DFT results

beta-trisilicon tetranitride, O_i–Si_N pair, charge state -3, at the N site coordinated by 3 Si at 1.73–1.74 Å; r²SCAN (remark: such values missed their lab check); initial-state chemical shift of the nitrogen 1s binding energy for one atom 2.8 Å from the centre of the defect, referenced to the perfect lattice -1.70 eV; initial-state N 1s core-level binding energy shift relative to pristine bulk for an atom 2.9 Å from the defect center (3rd highest value among 3 inequivalent site types at that distance) -2.19 eV; initial-state N 1s core-level binding energy shift relative to the pristine crystal for an atom 2.9 Å from the defect center (2nd highest value among 3 inequivalent site types at that distance) -1.86 eV; initial-state N 1s BE shift vs. pristine bulk (one atom at 2.9 Å from the defect center, highest-valued of 3 distinct environments there) -1.51 eV; initial-state chemical shift of the nitrogen 1s binding energy for one atom 3.0 Å from the centre of the defect, referenced to the perfect lattice -2.28 eV; initial-state chemical shift of the nitrogen 1s binding energy for one atom 3.1 Å from the centre of the defect, referenced to the perfect lattice -1.30 eV
gallium(III) nitride, Vac_N–P_N pair, net charge -1 e; r²SCAN (remark: such values missed their lab check); N 1s binding-energy shift from the defect-free crystal in the initial-state approximation (average of 4 atoms 2.9 Å from the defect center) -0.59 eV; N 1s binding-energy shift from the defect-free crystal in the initial-state approximation (average of 2 atoms 3.4 Å from the defect center) -0.20 eV; initial-state chemical shift of the nitrogen 1s binding energy for one atom 4.1 Å from the centre of the defect, referenced to the perfect lattice -0.72 eV; N 1s binding-energy shift from the defect-free crystal in the initial-state approximation (average of 2 atoms 4.2 Å from the defect center) -0.53 eV; N 1s binding-energy shift from the defect-free crystal in the initial-state approximation (average of 2 atoms 4.4 Å from the defect center) -0.27 eV
orthorhombic disilicon dinitride oxide [Cmc2_1, orthorhombic], Sb_Si center, net charge -1 e; r²SCAN (remark: such values missed their lab check); initial-state N 1s BE shift vs. pristine bulk (one atom at 2.1 Å from the defect center, lower-valued of 2 distinct environments there) -1.84 eV; N 1s BE(defective) − BE(pristine), initial state only, single atom, higher-valued of 2 kinds of site at 2.1 Å from the defect centre -0.92 eV; initial-state chemical shift of the oxygen 1s binding energy for one atom 2.1 Å from the centre of the defect, referenced to the perfect lattice -1.91 eV; initial-state chemical shift of the nitrogen 1s binding energy for one atom 2.2 Å from the centre of the defect, referenced to the perfect lattice -0.98 eV; initial-state Si 2p core-level binding energy shift relative to pristine bulk for an atom 3.0 Å from the defect center (3rd highest value among 3 inequivalent site types at that distance) -1.06 eV; initial-state Si 2p core-level binding energy shift relative to the pristine crystal for an atom 3.0 Å from the defect center (2nd highest value among 3 inequivalent site types at that distance) -0.95 eV
aluminium nitride, H_i–Vac_N pair, net charge -2 e; r²SCAN (remark: such values missed their lab check); initial-state chemical shift of the nitrogen 1s binding energy for one atom 3.8 Å from the centre of the defect, referenced to the perfect lattice -0.72 eV; initial-state chemical shift of the nitrogen 1s binding energy for one atom 3.9 Å from the centre of the defect, referenced to the perfect lattice -0.76 eV